ωB97X-D3(BJ) gives the transition state of the gas-phase protolysis WH3F3 + H2 → WH4F2 + HF (singlet path) a length of the breaking W–F bond of 2.25 angstrom, an order of the breaking tungsten-fluorine bond from Mayer analysis of 0.31, a breaking-bond distance r(H–H) of 1.16 angstrom, a H-H Mayer bond order (breaking bond) of 0.32, a d(W–H) of the forming bond of 1.92 angstrom and a Mayer bond index for the forming W-H bond of 0.53.